First-principles data

When Al3Rh2MnTi3 (space group P-62m) is calculated with DFT-r2SCAN, the unscreened Drude plasma energy is 2.64 eV, the minimum Drude plasma frequency over polarization directions is 2.39 eV, the energy of the lowest-lying plasmon is 16.60 eV, the solar absorptance at zero transmittance is 46 %, the visible light transmittance of a 10 nm film is 15 % and the hyperbolic bandwidth is 0.00 eV. When LuNiGa4 (space group Cmcm) is calculated with DFT-r2SCAN, the unscreened Drude plasma energy is 4.90 eV, the minimum Drude plasma frequency over polarization directions is 3.66 eV, the energy of the lowest-lying plasmon is 14.84 eV, the localised surface plasmon Q factor (−ε_1/ε_2) for 633 nm light is 0.10, the solar absorptance at zero transmittance is 35 % and the visible light transmittance of a 10 nm film is 15 %. When LaSb2 (space group Cmce) is calculated with r2SCAN+rVV10, the unscreened Drude plasma energy is 3.76 eV, the minimum Drude plasma frequency over polarization directions is 0.76 eV, the energy of the lowest-lying plasmon is 14.79 eV, the solar absorptance at zero transmittance is 48 %, the visible light transmittance of a 10 nm film is 38 % and the hyperbolic bandwidth is 1.09 eV. When Mg3Pd12Sb (space group P4/mmm) is calculated with DFT-r2SCAN, the unscreened Drude plasma energy is 3.67 eV, the minimum Drude plasma frequency over polarization directions is 3.44 eV, the localised surface plasmon Q factor (−ε_1/ε_2) for 633 nm light is 0.25, the solar absorptance at zero transmittance is 34 %, the visible light transmittance of a 10 nm film is 22 % and the hyperbolic bandwidth is 0.00 eV.